Crystal & Method & Remark & Tantalum-oxygen distance in the activated complex (bond being broken) [Å] & ν‡ (magnitude of the imaginary frequency, fixed slab) [1/cm] & net adsorbate charge at the transition state from Bader analysis [e] & Zero-point vibrational energy correction to the forward reaction barrier [eV] \\
\hline
surface reaction Ta(CH3O)5(NH3)* → Ta(CH3O)4(NH3)* + CH3O* on the N termination of ε-phase TaN(10-11) & rev-vdW-DF2 & the barrier may be too low, as DFT didn't follow the whole path & 2.73 & 30 & -0.56 & -0.02 \\